First-principles data

* regular Si-Si bond with added 2 H near the interface of Si4O5N2 on Si(001), at a depth of 1.0 Å in the Si from interface 1: HSE (remark: one site in one model; not checked against measurements) binding energy against dissociation into 2 free H atoms (positive = bound), with charge +2 conserved 5.90 eV, binding energy against dissociation into 2 free H atoms (positive = bound), with charge 0 conserved 4.56 eV, binding energy (positive if bound) relative to 2 free H atoms (Fermi level at the VBM of Si) 4.57 eV, binding energy (positive if bound) relative to 2 free H atoms (Fermi level at mid-gap of Si) 4.56 eV, binding energy (positive if bound) relative to 2 free H atoms (Fermi level at the CBM of Si) 4.56 eV
* In vacancy decorated with 2 H atoms near the amorphous Al2O3/amorphous In3GaZn2O8 interface, d_int = 2.3 Å (in a-In3GaZn2O8, from interface #1): HISS (remark: one site in one model; a metastable level in HSE06; the same calculation in HSE06 missed its lab check) ε(0/-1) − E_VBM, a-In3GaZn2O8 1.33 eV
* F-terminated amorphous Al2O3 (7.2 F nm⁻²), N atom (bonded to N and O) of intact adsorbed N2O, at a coverage of 0.90/nm²: r2SCAN on r2SCAN+rVV10 geometries (remark: one small patch, and a learned potential made the glass; the surface is metastable, as it has a lower form; less sure, as electrons probably drifted into a level that the hole pulls down) Bader atomic charge q(N) in the core-hole final state, hole charge counted -0.37 e, Bader electrons gained by the adsorbate upon core-hole creation (overestimates the charge transfer) 0.37
* bcc-W(110)/W5Si3/bcc-W(110) with a roughly 10 Å melt-quenched W5Si3 layer, lowest-E of 3 small models, layers in order from the bottom up, parallel close-packed rows: r²SCAN (remark: a learned potential made the glass; the film has at least partly crystallized) mean net atomic charge of interlayer W (Bader analysis) 0.18 e, mean net atomic charge of interlayer Si (Bader analysis) -0.37 e
* clean Ru(0001) surface, reaction HfCpCl3 → Hf(C5H5)Cl2* + Cl* (HfCpCl3 = trichloro(cyclopentadienyl)hafnium) at a full inhibitor layer of aniline (bound by aniline → C6H6N* + ½ H2; 1.9 per nm²), less one molecule per cell,, 1.57 nm² slab cell, gas phase at 10 Pa: transition-state theory on r2SCAN+rVV10 (remark: not checked against measurements; an unconfirmed saddle; with estimated vibrations) log10 of the backward rate constant (s⁻¹) at 250 °C 9.3, log₁₀ of the forward reaction rate per surface site (s⁻¹) at 250 °C, back reaction ignored 4.1
* monoclinic gallium sesquioxide, N atom occupying an O lattice site, on O bonded to 4 Ga at 2.01 Å on average, magnetization 1 μB per cell at charge 0 and 0 μB per cell at charge -1, not the lowest-energy form at charge 0: HSE (remark: such values missed their lab check) ΔE_rel at q = 0, initial geometry q = -1 1.20 eV, Huang-Rhys parameter for charge state 0, from the relaxed geometry of charge state -1 35, effective phonon energy ħΩ in charge state 0, along the 0/-1 configuration coordinate 28 meV, ΔE_rel at q = -1, initial geometry q = 0 1.57 eV, Huang-Rhys parameter for charge state -1, from the relaxed geometry of charge state 0 35, effective phonon energy ħΩ in charge state -1, along the 0/-1 configuration coordinate 41 meV
* interfacial C at coincident Cu(111)/w-AlN(0001) (Al-terminated), site of lowest segregation energy, one solute atom per 0.72 nm², near-coincidence match of 13:9 surface cells, in-plane rotation 13.9°, misfit accommodated by straining AlN -2.2% and -2.2%: r²SCAN (remark: an idealized interface, with no sites tried inside the AlN) shortest C–Cu interatomic distance involving the solute 1.89 Å, shortest C–Al interatomic distance involving the solute 2.12 Å, Bader partial charge of the C impurity atom -1.71 e, magnetic moment of the C solute (Hirshfeld) 0.00 μB, Voronoi polyhedral volume of the C solute atom 8.9 Å^3
* gaseous AuCl(PMe3), name: chloro(trimethylphosphine)gold: B2GP-PLYP-D3(BJ)//ωB97X-D3(BJ) (remark: not checked against measurements) vertical IE 9.04 eV, adiabatic IE 8.86 eV
* proton dissociation step [CeCl(H2O)7]^3+ <=> [CeCl(OH)(H2O)6]^2+ + H^+ in water: r2SCAN-D4/SMD//B3LYP-D4 with no outer waters and a literature proton hydration energy (remark: the same calculation in ωB97M-V/SMD missed its lab check; the method's mean absolute error on like measurements is 4.0 log units) acidity constant pK_a at 25 °C -7.4
* amorphous SiO2 with 4.1 OH per nm², etch step (*O)2SiF2 + H2S(g) → (*O)SiF2(SH) + *OH (H2S breaking the Si-O back bond; once the site has reacted with 1 HF), at the Si that starts bonded to F at 1.57, F at 1.58, O at 1.60 and O at 1.61 Å, whose 1.61 Å bond breaks, 1.45 nm² cell: HSE06-D3(BJ)//r2SCAN+rVV10 (remark: one patch of a glass that a learned potential made; one site of one small amorphous model; the surface is metastable, as it has a lower form) computed E_gap (thin slab, incl. surface states, before reaction) 7.42 eV, highest occupied orbital energy of the initial slab on the absolute vacuum scale -8.96 eV, slab LUMO energy vs. vacuum before the reaction step -1.54 eV, computed electronic band gap of the thin slab in the transition structure, with surface states included 6.17 eV, computed electronic band gap of the product-adsorbed thin slab, with surface states included 6.68 eV
* CH3C* on Mo(110), slab cell with a surface area of 1.12 nm²: r2SCAN+rVV10//rev-vdW-DF2 average formation energy per adsorbed species at 8.9 per square nanometre, relative to CH4 and H2 in the gas phase 1.24 eV, average formation energy per adsorbed species at 9.8 per square nanometre, relative to CH4 and H2 in the gas phase 1.42 eV, average formation energy per adsorbed species at 10.7 per square nanometre, relative to CH4 and H2 in the gas phase 1.58 eV
* gas-phase reaction e + Be(OH)2 → OH⁺ + Be(OH) + 2e: PBE0-D3(BJ)//ωB97X-D3(BJ) (remark: not checked against measurements) reaction threshold energy from thermochemistry at 0 K 18.62 eV
* amorphous In-Ga oxide (In:Ga = 1:5), O atom (bonded to 3 Ga; 3.87 Å from the defect) at interstitial H (charge +1; as a hydroxyl; nearest metals In at 2.4 Å, Ga at 2.5 Å, In at 2.6 Å, Ga at 3.0 Å and Ga at 3.4 Å): HSE06 on r2SCAN geometries (remark: such values missed their lab check; a learned potential made the glass) C_Q(¹⁷O) 6.29 MHz
* interstitial molecular H2 in amorphous gallium zinc oxide (Ga:Zn = 2:1), EF at the conduction band minimum, H2 gas reservoir, average for sites adjoining voids: HISS (remark: a learned potential made the glass; not checked against measurements) energy of formation at charge 0 with H2 remaining intact 0.08 eV
* gaseous NbF5, name: niobium pentafluoride: ωB97M-V//ωB97X-D3(BJ) cation relaxation energy (E_relaxed − E_neutral geometry) -1.83 eV, E(anion, optimized) − E(anion, neutral geometry) -0.72 eV
* dissociation of SiH3OCH(CH2N(CH3)2)(CH3)* into dmap* and SiH3* on the Ni(111) surface, dmap: 1-dimethylamino-2-propoxide: r2SCAN+rVV10//rev-vdW-DF2 (remark: the same calculation in rev-vdW-DF2 missed its lab check; the path may rise further; it probably has a faster way to split; only an estimate, as no saddle converged; further bonds break past the saddle) Ea from the adsorbed reactant 0.15 eV, TS energy vs. gas-phase reactant -0.74 eV
* AlN(0001), with NH2 on three in four of the top Al atoms and NH3 on the rest, reaction N-H* + Mo(MeCp)(CO)2(NO) → N-Mo(CO)2(NO)* + MeCpH (Mo(MeCp)(CO)2(NO) = dicarbonyl(methylcyclopentadienyl)(nitrosyl)molybdenum), 1.00 nm² cell: HSE06-D3(BJ)//r2SCAN+rVV10 (remark: not checked against measurements; the gaseous product is hardly bound there; the polar slab has an unscreened field) reaction energy with the products still adsorbed, referenced to the separated reactants 1.95 eV
* gas-phase dissociative ionization e⁻ + ZnCl(OiPr) → ZnCl + OiPr⁺ (rearranged) + 2 e⁻: PBE0-D3(BJ)//ωB97X-D3(BJ) (remark: not checked against measurements) reaction threshold energy from thermochemistry at 0 K 9.06 eV
* isolated system of one neutral scandium atom and one neutral nickel atom, spin treatment: unrestricted, state: lowest found: scalar-relativistic r2SCAN number of unpaired electrons (nα − nβ) at r = 0.5 Å 3, number of unpaired electrons (nα − nβ) at r = 0.6 Å 1, number of unpaired electrons (nα − nβ) at r = 0.7 Å 1, number of unpaired electrons (nα − nβ) at r = 0.8 Å 1, number of unpaired electrons (nα − nβ) at r = 0.9 Å 1, number of unpaired electrons (nα − nβ) at r = 1 Å 1
* clean TiN(100) surface, MoCl5 adsorbed on a full inhibitor layer of trimethoxy(phenyl)silane (bound by SiPh(OMe)3 → SiC8H11O2* + CH3O*; 1.1 per nm²), in-plane cell area 1.78 nm²: rev-vdW-DF2//r2SCAN+rVV10 (remark: not checked against measurements; its electronic state is in doubt) E_ads of the molecule (negative = bound) -6.14 eV
* Si27C18O45H54 supercell representing low-k OSG (SiCOH) with 2 terminal methyls per 3 Si, reaction Si-O + HBr → Si-Br + H-O of one molecule with one Si-O bond, at one 1.64 Å bond in a bridge with Si–O–Si angle 134°, chosen for an energetically low product, nearest neighbours 3 O and 1 C for the attacked Si and 2 Si for the leaving O: r2SCAN+rVV10 (remark: this method missed its lab check on reaction energies; the glass is a bond-switching model) energy of reaction from the separated gas molecule and glass, negative when energetically favored -0.20 eV
* cubic gallium(III) antimonide (F-43m), substitutional N on the Sb sublattice at an anti-phase boundary on (110), defect charge of 0: HSE06 on r2SCAN geometries (VASP) (remark: not checked against measurements) segregation energy at the site closest to the fault plane (negative = bound) 0.323 eV, segregation energy at the lowest-energy site near the fault (negative = bound) -0.074 eV
* amorphous Si3N4 surface with 4.3 NH2 nm⁻² and 4.3 NH nm⁻², reaction [C5H7O2]* + HfCp(OMe)3 → OMe* + [C5H7O2]Hf(C5H5)(OMe)2 (HfCp(OMe)3 = (cyclopentadienyl)trimethoxohafnium) at a full inhibitor layer of acetylacetone (enol) (bound by Hacac + NH2* → C5H7O2* + NH3; 3.4 per nm²), less one molecule per cell,, 1.16 nm² slab cell, gas phase at 10 Pa: transition-state theory on HSE06-D3(BJ)//r2SCAN+rVV10 (remark: not checked against measurements; an unconfirmed saddle; its edge-sharing tetrahedra may be unusually reactive; one patch of a glass that a learned potential made; the slab has a lower form; with estimated vibrations) log10 of the site-normalised net rate (s⁻¹) at 150 °C, parallel reactions not considered -32.0, log10 of the site-normalised net rate (s⁻¹) at 250 °C, parallel reactions not considered -27.0, log10 of the site-normalised net rate (s⁻¹) at 350 °C, parallel reactions not considered -23.6
* gaseous FeI2(CO)4, name: tetracarbonyldiiodoiron: ωB97M-V//ωB97X-D3(BJ) (remark: not checked against measurements; probably a little low, as the bonds to iodine come out too short) VEA 1.71 eV, VDE (anion) 3.37 eV